Relaxed structures from a DFT study of B on Ga's site at the perfect screw dislocation in GaAs (F-43m)

They can include metastable forms and reference structures, such as a clean host or a free molecule. Learned potentials proposed many of the starting structures, and made any amorphous part.

The defect in the dipole's cell (As288BGa287, charge +2), relaxed in r2SCAN:
576
Lattice="21.2493 -19.6576 2.0034 20.655 19.6576 -2.0062 0 0 16.0337" pbc="T T T"
Ga 30.108 10.223 -0.966
As 13.838 9.347 -0.753
Ga 13.833 6.893 -0.68
As 27.782 9.441 -0.747
As 25.467 6.184 -0.562
Ga 16.152 10.177 -0.605
Ga 23.123 10.258 -0.572
As 16.151 12.633 -0.571
Ga 25.43 13.553 -0.596
As 18.508 6.124 -0.51
Ga 20.818 6.963 -0.49
As 20.808 9.42 -0.537
As 23.113 12.717 -0.513
Ga 18.46 13.473 -0.483
Ga 18.537 3.67 -0.359
As 18.438 15.928 -0.332
Ga 20.736 16.781 -0.303
Ga 16.429 0.38 -0.041
Ga 40.725 0.399 0.022
As 20.657 19.232 -0.03
Ga 5.786 0.481 0.109
As 25.7 -3.654 0.383
Ga 14.121 -2.956 0.388
As 5.685 2.923 0.387
Ga 35.982 3.601 0.439
Ga 28.009 -2.809 0.466
As 33.684 2.709 0.61
Ga 8 3.699 0.622
As 11.852 -3.884 0.696
Ga 30.02 0.512 0.662
As 8.005 6.166 0.734
As 30.402 -6.944 0.827
Ga 11.811 -6.302 0.778
Ga 31.287 6.939 0.916
As 10.332 9.406 0.978
As 31.29 9.399 0.99
As 9.459 -6.976 1.121
Ga 10.325 6.944 1.062
Ga 32.711 -6.151 1.189
As 28.955 6.2 1.246
Ga 12.661 10.18 1.206
As 32.7 -3.669 1.272
As 12.723 2.786 1.331
Ga 28.967 3.764 1.323
Ga 26.62 10.269 1.293
As 15.012 6.094 1.37
As 17.321 9.379 1.418
As 24.296 9.453 1.417
As 26.617 12.734 1.361
Ga 14.98 13.448 1.419
Ga 7.04 -2.769 1.525
Ga 15.025 3.635 1.521
As 21.99 6.155 1.522
Ga 17.327 6.922 1.472
Ga 24.302 6.996 1.451
Ga 19.633 10.215 1.468
As 19.622 12.672 1.518
Ga 21.932 13.512 1.515
As 4.739 -3.642 1.582
Ga 35.029 -2.928 1.576
As 26.654 2.919 1.579
As 10.71 -0.568 1.662
As 19.712 2.851 1.681
Ga 22.013 3.699 1.669
As 21.897 15.966 1.676
As 34.887 -0.485 1.91
Ga 12.943 0.37 1.921
Ga 26.642 0.466 1.907
As 17.511 -0.451 2.028
As 24.38 -0.388 2.007
Ga 2.279 0.436 2.002
Ga 19.806 0.403 1.976
Ga 37.212 0.369 2.006
As 6.954 -0.332 2.095
As 20.004 -16.808 2.298
Ga 22.306 -15.954 2.31
As 22.211 -3.683 2.293
Ga 17.571 -2.905 2.282
Ga 24.515 -2.83 2.331
As 19.927 -6.984 2.45
As 15.271 -3.753 2.409
As 37.169 2.81 2.397
Ga 4.531 3.732 2.408
As 22.283 -13.498 2.451
Ga 17.622 -12.747 2.501
Ga 24.593 -12.66 2.522
Ga 19.933 -9.444 2.501
Ga 15.278 -6.21 2.547
Ga 22.238 -6.139 2.453
As 15.307 -13.593 2.601
As 17.62 -10.287 2.552
As 24.592 -10.199 2.551
As 26.909 -6.9 2.6
As 29.249 -3.637 2.578
Ga 10.61 -2.916 2.615
Ga 26.903 -9.357 2.681
As 9.172 3.015 2.723
Ga 32.44 3.548 2.735
Ga 12.964 -9.487 2.767
As 12.969 -7.035 2.779
Ga 29.237 -6.103 2.775
As 32.446 6.035 2.841
Ga 30.113 10.242 3.042
Ga 9.072 0.609 3.067
B 29.987 0.633 3.096
As 11.518 6.112 3.133
As 33.915 -7.024 3.189
Ga 8.289 -6.105 3.188
Ga 11.52 3.644 3.231
Ga 31.517 -2.861 3.28
As 30.107 2.726 3.253
Ga 13.835 6.922 3.333
Ga 27.789 6.993 3.282
As 13.827 9.385 3.26
As 27.787 9.451 3.271
As 8.313 -3.632 3.361
As 25.468 6.188 3.45
Ga 16.148 10.191 3.405
Ga 23.12 10.25 3.437
As 16.14 12.648 3.44
Ga 25.427 13.543 3.404
As 18.501 6.112 3.499
Ga 20.813 6.955 3.516
As 20.806 9.412 3.471
As 23.112 12.707 3.493
Ga 18.451 13.482 3.529
As 36.219 -3.757 3.559
Ga 3.542 -2.837 3.644
As 16.216 2.812 3.584
Ga 25.488 3.735 3.573
Ga 38.518 -2.909 3.688
As 23.187 2.889 3.691
Ga 18.526 3.656 3.65
As 18.421 15.938 3.682
Ga 20.721 16.788 3.712
As 28.117 -0.214 3.803
As 38.448 -0.458 3.948
As 3.383 -0.395 3.992
As 20.974 -0.421 4.004
Ga 16.265 0.372 3.971
Ga 23.254 0.44 3.983
Ga 33.821 0.403 4.019
Ga 40.739 0.4 4.001
As 20.628 19.238 3.996
As 13.938 -0.481 4.072
As 31.5 -0.441 4.077
Ga 5.65 0.44 4.074
As 23.478 -16.771 4.291
Ga 18.823 -16 4.333
As 18.742 -3.726 4.298
Ga 21.043 -2.873 4.269
Ga 18.759 -6.185 4.448
As 25.745 -3.584 4.386
Ga 14.077 -2.928 4.395
Ga 28.065 -2.697 4.434
As 5.706 2.91 4.397
As 18.803 -13.541 4.483
As 25.761 -13.469 4.532
Ga 21.114 -12.693 4.464
As 21.113 -10.231 4.506
Ga 23.428 -9.384 4.54
As 16.45 -7.03 4.536
As 23.432 -6.917 4.478
Ga 35.979 3.634 4.46
Ga 14.12 -12.8 4.65
Ga 16.446 -9.491 4.572
Ga 25.752 -6.061 4.563
Ga 28.073 -12.647 4.701
As 14.133 -10.338 4.719
As 28.076 -10.192 4.705
As 11.744 -3.665 4.682
As 33.67 2.8 4.662
Ga 7.994 3.837 4.682
As 30.408 -6.954 4.84
Ga 11.759 -6.152 4.778
As 7.985 6.261 4.757
Ga 30.401 -9.411 4.931
Ga 31.282 6.92 4.903
As 10.334 9.424 4.987
As 31.287 9.384 4.984
As 9.451 -6.951 5.137
Ga 10.33 6.963 5.068
Ga 32.749 -6.24 5.166
As 32.774 -3.81 5.22
As 28.978 6.105 5.223
Ga 12.655 10.211 5.236
Ga 28.981 3.624 5.335
Ga 26.608 10.279 5.297
As 12.718 2.736 5.369
As 15.008 6.076 5.374
As 17.32 9.375 5.421
As 24.292 9.448 5.426
As 26.601 12.734 5.372
Ga 14.97 13.459 5.437
Ga 7.06 -2.812 5.498
Ga 15.024 3.61 5.538
As 21.985 6.157 5.53
Ga 17.324 6.915 5.48
Ga 24.297 6.99 5.46
Ga 19.635 10.214 5.475
As 19.627 12.673 5.521
Ga 21.939 13.515 5.52
As 4.746 -3.659 5.581
Ga 35.059 -2.943 5.565
As 26.647 2.927 5.592
Ga 9.038 0.557 5.675
As 19.711 2.851 5.686
Ga 22.012 3.703 5.672
As 21.91 15.973 5.676
Ga 26.834 0.495 5.837
As 35.072 -0.497 5.897
As 17.503 -0.459 5.974
As 6.83 -0.39 6.024
As 24.504 -0.368 5.972
Ga 2.269 0.436 6.049
Ga 19.785 0.4 5.952
Ga 37.332 0.37 5.998
Ga 12.85 0.329 6.137
As 20.005 -16.81 6.302
Ga 22.306 -15.96 6.313
As 22.228 -3.671 6.302
Ga 17.562 -2.91 6.274
Ga 24.534 -2.812 6.338
As 15.263 -3.762 6.388
As 37.185 2.806 6.394
Ga 4.527 3.731 6.391
As 22.287 -13.502 6.457
Ga 17.627 -12.734 6.509
Ga 24.597 -12.659 6.53
Ga 19.938 -9.435 6.51
As 19.936 -6.975 6.461
Ga 15.275 -6.219 6.54
Ga 22.248 -6.131 6.461
As 15.313 -13.569 6.621
As 17.625 -10.276 6.565
As 24.592 -10.2 6.558
As 26.906 -6.912 6.605
As 29.233 -3.627 6.576
Ga 12.958 -9.492 6.737
Ga 26.908 -9.375 6.681
As 12.959 -7.035 6.724
As 9.167 2.873 6.655
Ga 29.222 -6.09 6.771
Ga 10.609 -3.016 6.828
As 31.592 -0.524 6.819
Ga 32.425 3.657 6.806
As 32.459 6.115 6.86
Ga 30.11 10.223 7.044
Ga 31.559 -2.944 7.124
As 10.695 -0.589 7.086
As 11.503 6.107 7.134
As 33.896 -6.985 7.24
Ga 8.269 -6.111 7.208
Ga 11.475 3.643 7.205
Ga 27.789 6.987 7.241
Ga 13.832 6.9 7.333
As 13.834 9.358 7.255
As 27.783 9.441 7.252
As 8.27 -3.652 7.401
As 30.121 2.876 7.367
Ga 16.149 10.183 7.41
Ga 23.125 10.257 7.445
As 16.146 12.64 7.441
Ga 25.432 13.551 7.42
As 18.51 6.124 7.508
As 25.471 6.177 7.451
Ga 20.82 6.962 7.528
As 20.81 9.419 7.481
As 23.114 12.716 7.504
Ga 18.456 13.476 7.533
As 36.196 -3.746 7.588
Ga 3.559 -2.83 7.645
As 16.242 2.817 7.601
Ga 25.486 3.724 7.609
Ga 38.498 -2.906 7.709
As 23.182 2.889 7.694
Ga 18.54 3.67 7.658
As 18.432 15.932 7.681
Ga 20.732 16.782 7.712
Ga 33.749 0.336 7.835
Ga 23.263 0.438 7.933
As 38.414 -0.458 8.006
As 3.482 -0.384 8.003
As 20.96 -0.414 7.986
As 27.803 -0.375 7.977
Ga 16.431 0.38 7.976
Ga 40.704 0.398 8.034
As 20.648 19.233 7.979
As 14.189 -0.504 8.06
Ga 5.786 0.482 8.127
As 23.471 -16.768 8.304
Ga 18.828 -15.994 8.339
As 18.731 -3.715 8.301
Ga 21.035 -2.866 8.268
Ga 30.014 0.56 8.339
As 25.71 -3.647 8.401
Ga 14.121 -2.956 8.404
As 5.685 2.924 8.403
As 18.805 -13.54 8.488
As 25.762 -13.468 8.543
Ga 21.114 -12.698 8.468
As 21.109 -10.24 8.512
Ga 23.421 -9.399 8.549
As 16.444 -7.012 8.544
As 23.416 -6.941 8.488
Ga 18.755 -6.174 8.454
Ga 28.023 -2.799 8.486
Ga 35.973 3.607 8.452
Ga 16.448 -9.471 8.582
Ga 25.729 -6.103 8.573
As 33.666 2.736 8.632
Ga 8 3.7 8.638
Ga 14.132 -12.746 8.663
Ga 28.069 -12.625 8.744
As 14.127 -10.283 8.728
As 28.075 -10.173 8.729
As 11.853 -3.884 8.711
As 30.401 -6.93 8.844
Ga 11.811 -6.302 8.792
As 8.005 6.168 8.75
Ga 30.406 -9.398 8.943
Ga 31.291 6.958 8.933
As 10.331 9.409 8.992
As 31.293 9.414 9.005
As 9.46 -6.977 9.135
Ga 10.325 6.947 9.077
Ga 32.702 -6.112 9.197
As 28.945 6.257 9.245
Ga 12.659 10.188 9.214
As 32.68 -3.62 9.285
As 12.724 2.786 9.347
Ga 28.951 3.84 9.335
Ga 26.625 10.261 9.305
As 15.012 6.096 9.382
As 17.319 9.381 9.432
As 24.299 9.449 9.433
As 26.62 12.728 9.375
Ga 14.975 13.455 9.432
Ga 7.041 -2.77 9.541
Ga 15.025 3.636 9.536
As 21.996 6.153 9.539
Ga 17.327 6.924 9.487
Ga 24.309 6.992 9.466
Ga 19.633 10.216 9.484
As 19.621 12.673 9.532
Ga 21.931 13.512 9.53
As 4.74 -3.644 9.598
Ga 35.018 -2.912 9.589
As 26.665 2.911 9.604
As 10.712 -0.568 9.68
As 19.717 2.851 9.699
Ga 22.019 3.696 9.688
As 21.895 15.967 9.69
As 34.849 -0.47 9.913
Ga 12.945 0.37 9.938
Ga 26.607 0.445 9.923
As 17.519 -0.449 10.043
As 24.347 -0.394 10.004
Ga 2.273 0.435 10.016
Ga 19.817 0.403 9.99
Ga 37.186 0.374 10.018
As 6.955 -0.333 10.111
As 19.999 -16.809 10.314
Ga 22.303 -15.956 10.326
As 22.203 -3.687 10.306
Ga 17.575 -2.903 10.296
Ga 24.505 -2.837 10.343
As 15.273 -3.748 10.424
As 37.159 2.813 10.411
Ga 4.529 3.73 10.424
As 22.281 -13.499 10.467
Ga 17.623 -12.746 10.515
Ga 24.592 -12.661 10.538
Ga 19.933 -9.445 10.516
As 19.925 -6.985 10.465
Ga 22.234 -6.144 10.467
As 15.308 -13.586 10.617
As 17.62 -10.285 10.568
As 24.592 -10.2 10.568
As 26.912 -6.898 10.621
Ga 15.282 -6.205 10.562
As 29.266 -3.618 10.621
Ga 10.612 -2.917 10.632
Ga 26.905 -9.356 10.697
As 9.172 3.015 10.739
Ga 12.968 -9.476 10.783
As 12.971 -7.026 10.794
Ga 29.241 -6.089 10.797
Ga 32.478 3.636 10.773
As 32.478 6.101 10.863
Ga 30.035 0.609 10.954
Ga 9.073 0.609 11.084
As 11.518 6.112 11.148
Ga 30.116 10.246 11.062
As 33.911 -7.016 11.194
Ga 8.291 -6.107 11.203
Ga 11.519 3.643 11.247
As 30.129 3.013 11.292
Ga 13.835 6.922 11.346
Ga 27.79 7 11.31
As 13.826 9.385 11.27
As 27.788 9.457 11.292
As 8.313 -3.633 11.377
Ga 31.557 -2.887 11.374
Ga 16.147 10.192 11.419
Ga 25.43 13.537 11.42
As 18.503 6.113 11.514
As 25.472 6.186 11.469
Ga 20.815 6.954 11.532
As 20.807 9.412 11.486
Ga 23.122 10.25 11.452
As 16.139 12.649 11.451
As 23.112 12.707 11.508
Ga 18.451 13.483 11.543
As 36.215 -3.748 11.57
As 16.217 2.813 11.6
Ga 25.498 3.732 11.596
Ga 38.515 -2.904 11.702
Ga 3.542 -2.839 11.66
As 23.195 2.888 11.713
Ga 18.527 3.655 11.666
As 18.421 15.94 11.694
Ga 20.723 16.789 11.727
As 27.912 -0.333 11.899
As 38.442 -0.453 11.956
As 3.381 -0.397 12.005
As 20.98 -0.419 12.025
Ga 16.272 0.373 11.988
Ga 23.261 0.439 12.005
Ga 40.736 0.4 12.012
As 20.629 19.239 12.008
As 13.943 -0.479 12.088
Ga 5.649 0.438 12.089
Ga 33.874 0.371 12.087
As 23.476 -16.773 12.307
Ga 18.816 -16.002 12.348
As 18.742 -3.723 12.314
Ga 21.042 -2.872 12.285
As 25.694 -3.636 12.407
Ga 14.08 -2.926 12.411
As 31.64 -0.554 12.397
As 5.705 2.908 12.413
As 18.798 -13.544 12.499
As 25.758 -13.472 12.548
Ga 21.11 -12.7 12.48
As 21.105 -10.24 12.522
As 23.412 -6.939 12.495
Ga 18.763 -6.18 12.464
Ga 27.996 -2.771 12.467
Ga 35.975 3.63 12.481
Ga 16.458 -9.477 12.589
Ga 23.418 -9.399 12.556
As 16.455 -7.02 12.552
Ga 25.726 -6.097 12.582
Ga 14.145 -12.764 12.667
Ga 28.071 -12.651 12.718
As 14.147 -10.311 12.737
As 28.074 -10.197 12.722
As 11.746 -3.662 12.699
As 33.672 2.784 12.68
Ga 7.993 3.834 12.698
Ga 11.761 -6.149 12.795
As 7.983 6.257 12.774
Ga 30.399 -9.418 12.949
As 30.41 -6.962 12.861
Ga 31.288 6.932 12.935
As 10.335 9.415 13.004
As 31.29 9.394 13.008
Ga 10.329 6.957 13.085
As 9.452 -6.947 13.155
Ga 32.761 -6.289 13.202
As 32.805 -3.874 13.277
As 28.974 6.139 13.274
Ga 12.662 10.186 13.26
Ga 26.61 10.276 13.322
As 12.717 2.736 13.385
Ga 28.982 3.665 13.421
As 15.007 6.076 13.389
As 17.319 9.375 13.435
As 24.292 9.449 13.443
As 26.602 12.731 13.392
Ga 7.06 -2.814 13.515
As 21.987 6.156 13.547
Ga 17.323 6.915 13.494
Ga 24.298 6.993 13.477
Ga 19.634 10.214 13.49
As 19.627 12.673 13.536
Ga 14.978 13.446 13.458
Ga 21.939 13.515 13.535
As 4.746 -3.663 13.597
Ga 35.074 -2.955 13.595
As 26.654 2.923 13.621
Ga 15.023 3.61 13.553
Ga 9.037 0.556 13.691
As 19.711 2.851 13.703
Ga 22.013 3.701 13.69
As 21.91 15.974 13.691
As 35.134 -0.509 13.947
Ga 26.795 0.488 13.91
As 17.508 -0.458 13.994
As 6.828 -0.391 14.04
As 24.48 -0.376 14.023
Ga 19.792 0.401 13.974
Ga 37.373 0.374 14.031
Ga 2.27 0.436 14.063
Ga 12.85 0.329 14.153
As 20.003 -16.81 14.317
Ga 22.304 -15.962 14.329
As 22.214 -3.677 14.323
Ga 17.564 -2.909 14.293
As 15.264 -3.759 14.406
Ga 24.517 -2.824 14.362
As 37.193 2.807 14.411
Ga 4.526 3.729 14.407
As 22.284 -13.505 14.474
Ga 17.628 -12.736 14.528
Ga 24.594 -12.663 14.547
Ga 19.936 -9.438 14.528
As 19.93 -6.978 14.479
Ga 22.241 -6.137 14.479
As 15.315 -13.57 14.638
As 17.624 -10.277 14.582
As 24.588 -10.206 14.575
As 26.9 -6.925 14.621
Ga 15.278 -6.216 14.559
As 29.227 -3.645 14.597
Ga 26.905 -9.384 14.7
As 12.961 -7.029 14.743
As 9.166 2.871 14.672
Ga 12.963 -9.486 14.758
Ga 29.217 -6.103 14.791
Ga 10.609 -3.016 14.845
Ga 32.42 3.628 14.831
As 32.459 6.094 14.881
As 31.619 -0.584 15.041
As 10.694 -0.59 15.101
Ga 8.269 -6.112 15.227
Ga 31.574 -3.012 15.17
Ga 11.474 3.641 15.223
As 11.503 6.104 15.152
As 33.91 -7.019 15.271
Ga 27.788 6.987 15.289
As 8.27 -3.652 15.419
As 30.141 2.784 15.411
As 36.212 -3.759 15.613
As 16.239 2.818 15.617
Ga 25.478 3.733 15.62
Ga 38.51 -2.91 15.728
Ga 3.559 -2.83 15.66
As 23.178 2.887 15.714
Ga 33.807 0.304 15.878
As 38.445 -0.462 16.034
As 3.482 -0.384 16.019
As 20.958 -0.415 16.017
As 27.842 -0.38 16.03
Ga 23.26 0.437 15.976
As 14.188 -0.504 16.077
As 23.47 -16.769 16.32
As 18.729 -3.716 16.321
Ga 21.032 -2.867 16.291
Ga 18.833 -15.992 16.357
As 18.807 -13.539 16.507
Ga 21.115 -12.698 16.487
As 21.108 -10.241 16.531
As 23.411 -6.944 16.505
Ga 18.754 -6.176 16.473
As 25.761 -13.47 16.56
Ga 16.446 -9.475 16.6
Ga 23.419 -9.402 16.566
As 16.442 -7.015 16.563
Ga 25.724 -6.109 16.587
Ga 14.129 -12.755 16.68
As 14.125 -10.29 16.747
As 28.074 -10.178 16.748
Ga 28.068 -12.629 16.762
Ga 30.407 -9.408 16.96
